amorphous gallium zinc oxide with an atomic Ga:Zn ratio of 1:1, O atom (bonded to 2 Ga and 1 Zn; 3.94 Å from the defect) at an O vacancy holding two H (charge +2; as one H on metal and a hydroxyl; the missing O was bonded to 2 Ga and 1 Zn; nearest metals Ga at 1.7 Å, Ga at 1.9 Å, Zn at 2.3 Å, Zn at 2.7 Å and Ga at 3.4 Å) by LAK on r2SCAN geometries (remark: such values missed their lab check; a learned potential made the glass) → NQCC C_Q for ¹⁷O 5.50 MHz
wurtzite GaN (P6₃mc), complex formed by a native N interstitial and Ge at the Ga position, net spin 2 μB at charge +2 and 1 μB at charge +1 by hybrid DFT (HSE06) (remark: the pair isn't bound at some charges; such energies were too low in their lab check) → vertical photoluminescence energy for electron capture at charge +2 1.20 eV, optical ionization energy (vertical) for electron detrapping from charge +1 2.86 eV, vertical emission energy for radiative capture of a hole by the defect in charge state +1 0.35 eV, Franck-Condon photoionization energy for hole release from charge +2 2.02 eV
4H-SiC (P6₃mc), complex formed by Cl at the C position and As at the Si position, on the hexagonal site of C and the hexagonal site of Si, net spin 0 μB at charge +2 and 1 μB at charge +1, in a metastable form at charge +2 by HISS (remark: depends on the cell's size) → total mass-weighted distortion ΔQ (+2/+1) 1.48 amu^½ Å, max. atomic displacement, +2/+1 0.26 Å
the reaction TiBr4* → TiBr3* + Br* on Si-terminated C54-TiSi2(111) precovered with 5.9 I per nm², 1.36 nm² cell by rev-vdW-DF2 (remark: this method missed its lab check on clean surfaces' barriers; the layer has a lower arrangement that the search missed; the layer rearranges into a higher form than its reference, and a lower one may exist; only an estimate, as no saddle converged) → activation energy from the adsorbed reactant 0.32 eV